DFT results

Compound  Space group  Case  Functional  Remark  Result
AuAgBiSe3  P2_1/m, #11  -  GGA-PBEsol  -  lowest q = 0 optical phonon frequency ν_opt (minus sign if imaginary) 16.95 cm^-1
AsO2  Pnma  sheet, 1 layer  PBEsol+D3(BJ)  -  ionisation energy 8.62 eV
(1 1 0)-oriented In3Ga2Sn2 surface  C2/m, #12  9.1 Å thick layer  r²SCAN  -  work function φ 3.98 eV
Pt2AuCu  R-3m, #166  -  r²SCAN  -  lattice parameter a 2.774 Å; c-axis length 27.01 Å; crystallographic density Dx 18.01 g/cm3; average nearest-neighbor distance 2.655 Å; separation of the closest pair of atoms 2.615 Å
AgAl4  I4/m, #87  nickel-on-aluminum substitution (Ni_Al) (site 1 of 2), 1/32 substitution  GGA-PBEsol  -  density of states N(E) averaged over approximately EF ± 0.4 eV 0.344 states/eV per atom
InGaAl5P7  R3m, #160  neutral vacant phosphorus site (Va_P) (site 4 of 7), 42-atom supercell  EV93  doubtful  total spin magnetic moment of the cell 1.002 Bohr magnetons
TaV2W2Si10  I4/mmm  Mo substituting for W, 12.5% Mo  GGA-PBEsol  -  density of states N(E) averaged over approximately EF ± 0.4 eV 0.287 states/eV per atom
Gd2Sn2O7  Fd-3m  P substituting for O (next to 4 Gd), 1 in 28  GGA-PBEsol  -  total spin magnetic moment of the cell 55 Bohr magnetons; highest spin magnetic moment among all atomic sites 6.848 Bohr magnetons
Fe6AlGe  P4/mmm  Si substituting for Ge, 1 in 4  PBEsol+DMFT  -  largest paramagnetic-state d-shell local moment at long times 1.695 Bohr magnetons; highest instantaneous on-site magnetic moment of the d electrons 2.275 Bohr magnetons
TiNb2Mo3  P4/mmm, #123  hafnium-on-niobium substitution (Hf_Nb), 1/8 substitution  r²SCAN+rVV10  -  density of states N(E) averaged over approximately EF ± 0.4 eV 1.074 states/eV per atom
As2S3  Pnma, #62  germanium-on-arsenic substitution (Ge_As) (5-fold site), 6.25% Ge substitution  LDA  doubtful  total spin magnetic moment of the cell 0.310 Bohr magnetons; highest spin magnetic moment among all atomic sites 0.055 Bohr magnetons
NiBiTe  P3m1, #156  antimony-on-bismuth substitution (Sb_Bi), 1/9 substitution  HSE06  -  density of states N(E) averaged over approximately EF ± 0.4 eV 0.328 states/eV per atom
Al2Ga4N2P3As  P1, #1  -  r²SCAN  -  volume per atom 17.2 Å³/atom
Ca6VO8  I4/mmm, #139  neutral vacant oxygen site (Va_O) (5-fold site), vs. pure elements, 30 atoms/cell  GGA-PBEsol  -  E_form 5.75 eV
NiPtBi3  P2_1/m, #11  -  MACE-MPA-0 (machine-learned potential)  -  ΘD (elastic) 148.2 K
alpha-Si3N4  -  selenium-on-silicon substitution (Se_Si) (site 1 of 2), 1/12 substitution  BLYP+D3  doubtful: it includes the strain energy of another functional's geometry  substitutional energy 8.48 eV
TaGe2  P3_112, #151  -  r²SCAN  -  density of states N(E) averaged over approximately EF ± 0.4 eV 0.302 states/eV per atom
SnSi8C  P1, #1  neutral vacant silicon site (Va_Si) (site 8 of 8), 30-atom supercell  r²SCAN  -  greatest distance moved by any host atom 0.787 Å
IrNi7GeSi7  Pm, #6  gold-on-nickel substitution (Au_Ni) (site 7 of 7), 1/14 substitution  SevenNet-l3i5 (machine-learned potential)  -  substitutional energy 1.51 eV
Nb8Mo  -  (110)-oriented film, t ≈ 14 Å, outermost Nb atoms replaced with Ti  GGA-PBEsol  -  average nearest-neighbor distance 2.706 Å; vertical distance between the top and bottom atoms 11.25 Å; first-neighbor distance from a substitutional site to the film's host atoms 2.580 Å
La4Ge2As  I-42d, #122  -  LDA  -  density of states N(E) averaged over approximately EF ± 0.4 eV 0.693 states/eV per atom
(1 1 0)-oriented half-Heusler VRuSb surface  F-43m, #216  10.6 Å thick layer  HISS  -  calculated energy band gap 0.72 eV
(11-20)-oriented LuScO2 surface  R-3m, #166  5.2 Å thick layer  r²SCAN  -  average nearest-neighbor distance 2.044 Å; vertical distance between the film's topmost and bottommost nuclei 3.322 Å; separation of the closest pair of atoms 1.983 Å
Zn2Pt19Ag15  P1  close pair  BEEF-vdW  doubtful: it includes the strain energy of another functional's geometry  pair interaction energy (negative = attractive) -0.185 eV